r2SCAN+rVV10 predicts that the reaction Me* → CH2* + H* (ligand's decomposition on a metal; following CH4 → Me* + H) on bare Pt(111) (1.07 nm² cell) (remark: its electronic state is in doubt) has a Bader charge on the reacting Pt atom in the transition state of 0.07 e, a Bader charge on the reacting C atom in the transition state of -0.18 e and a Bader charge on the reacting H atom in the transition state of 0.07 e. r2SCAN+rVV10 gives the reaction Si-C + HCl → Si-Cl + H-C of one molecule with one Si-C bond in amorphous SiC:H with a hydrogen content of 42 at.% (simulation cell Si40C44H60) (at one 1.95 Å bond picked as typical, with the attacked Si bonded to 1 H and 3 C, and the leaving C to 4 Si at angles of 108°, 109° and 110° to the bond, at the transition state) (remark: the glass is a bond-switching model; the highest of 2 saddles; a higher saddle may lie on the way) an atoms-in-molecules (AIM) charge on the Si undergoing attack of 2.71 e, a q_Bader(leaving C) of -2.34 e, a Bader charge on the Cl atom of the molecule of -0.57 e and a partial charge (Bader) on the transferred H of 0.30 e. B3LYP-D4/C-PCM predicts that the Hf-O bond-breaking step in wet etching of HfO2 (modeled by the Hf(OH)3-OHf(OH)3 cluster) by liquid water (hydrolysis in pure water, 4 additional explicit water molecules) (remark: this method missed its lab check; the metal has fewer neighbors than in many solids, so may react far more easily than its film; the metal may hold too few waters; ωB97M-V's barriers on metals are below measured ones; forms with a further bridge, which can be much lower, were left out) has a free energy difference at 25 °C between the two points that fix the ωB97M-V barrier (upper minus lower) of 65.4 kJ mol⁻¹. ωB97M-V/SMD//B3LYP-D4 with no outer waters gives the aqueous conversion of [Ce(C3H2O4)3(H2O)2]³⁻ (distorted square antiprismatic, doublet, ligand bound by 6 carboxyl O) to [Ce(C3H2O4)3(H2O)]³⁻ (capped trigonal prismatic, doublet, ligand bound by 6 carboxyl O) (balanced by liquid water; ligand, in any protonation state: malonate) (remark: not checked against measurements) a standard free energy change ΔG° at 25 °C of 1.2 kJ mol⁻¹. r2SCAN+rVV10//rev-vdW-DF2 gives P(ads) on RuAl(110), Al/Ru-terminated (remark: the same calculation in rev-vdW-DF2 missed its lab check; the slab's lower magnetic state isn't used) a formation energy w.r.t. PH3(g) + H2(g) of -2.21 eV. r2SCAN+rVV10 predicts that the etch step *ReO3 + *Cl → ReO3Cl(g) (the Re is an adatom, and takes Cl from the terrace) on Re(0001) whose terrace holds 5.7 Cl atoms per nm² (simulation cell with a 1.05 nm² cross-section parallel to the surface) (remark: not checked against measurements) has a reaction energy to the separated products of 4.05 eV, a ΔE_rxn (to adsorbed products) of 0.90 eV, a desorption energy of the gaseous reaction product of 3.16 eV, a ΔE_rxn with the product adsorbed in its lowest-energy form found of 0.74 eV and a desorption energy of the gaseous product from its lowest adsorbed form found of 3.31 eV. r2SCAN predicts that the Be interstitial (Be_i) in sinoite (Si2N2O) (at the energy minimum of the migration path) (remark: a rival form or path lies close; not checked against measurements) has a min eig(Pij), elastic dipole tensor, q = +2, EF − E_VBM = 0 (positive for expansion) of -10.4 eV, a P2 (principal elastic dipole components ordered P1 ≤ P2 ≤ P3, positive = expansive), q = +2, EF = E_VBM of -1.9 eV and a maximum eigenvalue of the elastic dipole tensor Pij for q = +2 and EF = E_VBM (positive = expansive) of -0.2 eV. HISS predicts that a Ga–Zr defect pair (Ga_Si–Zr_Si) in quartz (SiO2) [P3_221, No. 154] (total spin moment of 2 μB in the +1 charge state and 1 μB in the 0 charge state, with a metastable structure in the +1 charge state) (remark: the same atoms are lower as another defect; this method missed its lab check) has a (+/0) level relative to the valence band maximum of 0.70 eV and a (+/0) level's depth below the conduction band minimum of 8.27 eV. r2SCAN on r2SCAN+rVV10 geometries gives a W atom (bonded to 6 Cl, and to O of the surface) of intact adsorbed WCl6 on amorphous HfO2 with 6.7 OH per nm² (coverage 0.84 per nm²) (remark: one small patch, and a learned potential made the glass; at best metastable, as a reacted form is lower; a bond of the surface opens) a ground-state QTAIM charge of W of 2.58 e. HSE06 predicts that a Co dopant on a Ti site (Co_Ti) in tetragonal TiSrO3 [I4/mcm, No. 140] (N↑ − N↓ equivalent to 4 μB at q = -1 and 3 μB at q = -2) (remark: a real capture probably passes through an excited state; depends on the cell's size; may include a distortion of the host itself; from an extrapolated curve; such barriers missed their lab check, and real ones can be far lower) has a classical barrier to hole trapping by the defect in charge state -2, from configuration-coordinate curves of 0.24 eV. HSE06-D3(BJ)//r2SCAN+rVV10 with a ωB97M-V cluster correction gives the etch step (*Ge)GeCl3 + Br(g) → *Ge• + GeBrCl3(g) (Br• breaking the last Ge-Ge back bond; once the site has reacted with 2 Cl2) on Ge(100) 2×1 with both atoms of every dimer bearing one Cl (simulation cell with a 1.28 nm² cross-section parallel to the surface) (remark: r2SCAN+rVV10 missed its lab check on barriers; includes the strain of a crowded layer; semilocal DFT tends to lower or remove radicals' barriers) an intrinsic barrier from the adsorbed state of 0.62 eV. ωB97X-D3(BJ) gives gaseous dmap⁺ (singlet, rearranged, cation of: 1-dimethylamino-2-propoxyl radical) an O Hirshfeld charge of -0.20 e. HSE06 predicts that an Al–N defect pair (Al_B–N_B) in h-BN [P6_3/mmc, No. 194] (at the measured lattice, charge +1, spin 1/2, about C1 symmetry, nucleus: B with 3 N at 1.43 to 1.48 Å, 2.47 Å from the atom with the most spin) (remark: in a test radical the isotropic part was over 25% off the all-electron value) has an A(¹¹B) principal value (smallest in magnitude) of -1.85 MHz, an intermediate-magnitude principal value of the ¹¹B hyperfine tensor of -4.10 MHz, a largest-magnitude principal value of the ¹¹B hyperfine tensor of -4.59 MHz and a core contribution to A_iso(¹¹B) of -0.12 MHz. LAK on r2SCAN geometries predicts that Be-doped InAlP2 (P-4m2, 6.25% of Al sites substituted, 6.8×10²⁰ cm⁻³) (non-SOC calculation, ordered alloy host at its undoped r2SCAN lattice constants, periodic neutral impurity array) (remark: the same calculation in HSE06 missed its lab check) has a theoretical band-gap change ΔEg for jellium hole doping of the pure host to the same carrier concentration of 0.024 eV, a hole optical effective mass (undoped host, same hole concentration, jellium background) of 0.705 m0 and a ħω_p (unscreened, undoped host with jellium background, equal hole density) of 1.15 eV. RPBE on r2SCAN+rVV10 geometries predicts that a short-circuited Ni(001)/PbZr0.5Ti0.5O3(001)/Ni(001) capacitor with a tetragonal P4mm film (16 cation planes thick, ending in (Zr,Ti)O2 below and PbO above, ordered alloy, fcc Ni strained to fit the film, single domain) (remark: not checked against measurements; an interface reacted) has an areal energy difference ΔE/A (polarised up minus polarised down) of -0.97 J m⁻². r2SCAN+rVV10 gives the band of the antisymmetric Rh-N stretch of N bonded to two C and two Rh (mixed with the skeletal bend at N bonded to two C and two Rh; one mode per cell) at the reacting site after the step SiMe3(NMe2) → SiMe3* + NMe2* on pristine Rh(111) slab (cell covering 1.0 square nanometres) (remark: such values missed their lab check in r2SCAN+rVV10; the product may have lower forms) a harmonic frequency ω of 426 cm⁻¹ and a harmonic frequency of the deuterated isotopologue (D replacing H) of 384 cm⁻¹. r2SCAN predicts that an O atom (bonded to 4 Zn at 1.89 to 2.04 Å) in amorphous InZnO_x (In/Zn = 1/3) (pristine, quenched model 7) (remark: such values missed their lab check; a learned potential made the glass) has a ¹⁷O quadrupole coupling C_Q (eQV_zz/h) of 3.73 MHz and an asymmetry parameter η of the electric field gradient tensor of 0.27. r2SCAN + T-matrix and Boltzmann transport gives a F dopant on a P site (F_P) in zincblende BP [F-43m, No. 216] (charge state -1, 1 unpaired electron, off-center F, free-carrier scattering neglected) (remark: this method missed its lab check on dopants that give free carriers; leaves out scattering by the defect's spin or reorientation) a defect concentration for a 10% reduction in lattice thermal conductivity at 300 K of 1.9e+18 per cm³ and a defect concentration for a 50% reduction in lattice thermal conductivity at 300 K of 3.4e+19 per cm³. r2SCAN with half a core hole gives an O atom (neighbours Zn at 1.87 Å (which has 4 O), Ga at 1.88 Å (5 O), Zn at 1.95 Å (4 O)) in amorphous GaZnO_x (Ga/Zn = 2/1) (no defects, quench #8, broadening = 1 eV, energy calibrated to expt. ZnO peak) (remark: not checked against measurements; a learned potential made the glass) a X-ray absorption cross-section σ at O K-edge peak 1 of 3 of 1.29 Mb, an O K-edge absorption cross section at the 2nd of 3 peaks of 0.74 Mb and an O K-edge NEXAFS cross section at the 3rd of 3 maxima of 0.51 Mb. r2SCAN ΔSCF gives a Ga atom (neighbours O at 1.82, 1.86, 1.87 and 1.93 Å; nearest metal Ga at 2.88 Å; 2.46 Å from the defect) at interstitial H (charge +1; as a hydroxyl; nearest metals Ga at 2.5 Å, In at 2.6 Å, Ga at 2.6 Å, Ga at 2.7 Å and In at 2.8 Å) in amorphous InGaO_x (In/Ga = 1/5) (remark: not checked against measurements; a learned potential made the glass; without the cell's charged background, about 0.2 eV higher per unit of positive charge) an EB(Ga 2p) − ⟨EB(Ga 2p, defect-free film)⟩ of 0.86 eV. r2SCAN+rVV10 gives a single Mn adatom on Ag(110) an energy change on exchange with a surface atom of -0.213 eV. r2SCAN+rVV10 gives cation-codoped polar orthorhombic ZrO2 containing Y (6.25% of cation sites) and W (3.12% of cation sites) (σ = 0, single SQS configuration, Zr29Y2WO64) a tr(ε^S)/3 (static, relative) of 25.8, a long-axis (a) static dielectric constant, strain-clamped of 21.8, a strain-clamped static dielectric constant εbb of 27.9 and a polar-axis (c) static dielectric constant, strain-clamped of 27.6. LDA gives polar orthorhombic (Pca21) HfO2 with Ba on 3.12% of the cation sites and Nb on 6.25% of the cation sites (stress-free, one quasi-random Hf29Nb2BaO64 cell, uniform polarization reversal with oxygen crossing the cation planes, through Pbcm) (remark: the same calculation in r2SCAN+rVV10 missed its lab check; real films switch at far lower fields) an intrinsic coercive field from the maximum slope of the switching path, forward of 18.1 MV/cm and an ideal coercive field from the steepest point of the switching energy profile, backward of 18.7 MV/cm. rev-vdW-DF2 gives atomic O on the Si-terminated C49-TiSi2(021) surface (axes a < c < b, the most weakly bound atom of an adsorbed layer of 9.8 O atoms/nm² (8 per cell), with the others left on the surface, most stable site) (remark: the real surface would probably be partly covered by its own adatoms; the layer reconstructs the surface, and other reconstructions may be lower) a maximum displacement of a substrate atom due to all O atoms in the supercell of 1.53 Å and a host deformation energy E_def (per cell, all O atoms combined) of 5.37 eV. DD-PBE0 on r2SCAN geometries predicts that an excess La atom in non-crystalline MgSiO3 (charge +1, Fermi level at the gap centre, ⟨lowest-energy site⟩ averaged over the simulation cells) (remark: not checked against measurements; a learned potential made the glass) has a solution energy relative to a free La atom of -6.51 eV. rev-vdW-DF2 predicts that Al(CH3CH(CH2)CH3)2I adsorbed on Al/Cu-terminated θ-CuAl2(101) (remark: some starts fell apart, so it may be short-lived) has a ΔZPE of adsorption of 0 eV, an adsorbate net charge from Bader charge analysis of -0.15 e, a work function shift on adsorption at 1 adsorbate per 1.88 nm² of -0.13 eV and an upper end of the adsorbate's harmonic vibrational spectrum of 2998 cm⁻¹. r2SCAN gives one chlorine atom introduced into the amorphous Ti35Si22N43 structure (energetically preferred site at half saturation, equilibrated with an ideal Cl2 gas reservoir, averaged over cells) (remark: not checked against measurements; a site's energy may be too low, if the glass itself settled; a most stable site has a host atom moved to another place, and a lower one may have been missed; the glass itself settled at a site, which makes this unsure; a learned potential made the glass) a log₁₀ P (gas pressure P in bar) at 25 °C of -47.0, a log₁₀ P (gas pressure P in bar) at 100 °C of -35.7 and a log₁₀ P (gas pressure P in bar) at 400 °C of -15.9. r2SCAN predicts that an O atom (bonded to 2 Ga and 1 Zn; 3.69 Å from the defect) at an O vacancy holding one H (charge -1; as H on metal; the missing O was bonded to 3 Ga; nearest metals Ga at 1.7 Å, Ga at 1.7 Å, Ga at 1.7 Å, Ga at 3.5 Å and Ga at 3.7 Å) in a-InGaZnO (In:Ga:Zn = 1:4:1) (remark: not checked against measurements; a learned potential made the glass; metals trap two of the electrons, and in HSE06 such forms are almost never as stable as charge +1; without the cell's charged background, about 0.2 eV higher per unit of positive charge; with the core hole its sign may differ) has an initial-state O 1s core-level binding energy shift relative to the O average in the defect-free film of -0.11 eV and an O 1s BE shift (initial state only, same atom, defective minus pristine) of -0.08 eV. r2SCAN predicts that Hf at the Mo(110)/TaN(0001) coincidence interface with Ta-terminated WC-type TaN (solute at the most compressed of the Mo sites, 1.05 nm² of interface per solute, matching 15:14 surface unit cells, rotated 0.4°, TaN at 1.4% and -0.7% strain) (remark: not checked against measurements; an idealized interface, with no sites tried inside the TaN) has a solute segregation energy, referenced to a substitutional site in bulk Mo (negative values favour segregation) of 0.09 eV. HSE06 gives a Pd dopant on a Zr site (Pd_Zr) in monoclinic ZrO2 (N↑ − N↓ equivalent to 0 μB at q = -2 and 1 μB at q = -3) (remark: the host also self-traps holes; such barriers missed their lab check, and real ones can be far lower) a classical barrier to hole trapping by the defect in charge state -3, from configuration-coordinate curves of 1.86 eV and an activation barrier for capture of a hole at charge -3, Marcus model of 1.66 eV. ωB97X-D3(BJ) predicts that the insertion InF3(g) + GeH2(g) → In(GeH2F)F2(g) has a net atomic charge of In in the product from Hirshfeld population analysis of 0.70 e and a net atomic charge of Ge in the product from Hirshfeld population analysis of 0.33 e. PBE0-D3(BJ)//ωB97X-D3(BJ) gives the gas-phase silylation VCl4 + Si2H6 → V(SiH3)Cl3 + SiH3Cl (remark: not checked against measurements) an enthalpy change from reactants to products at 298 K of 23.4 kJ mol⁻¹.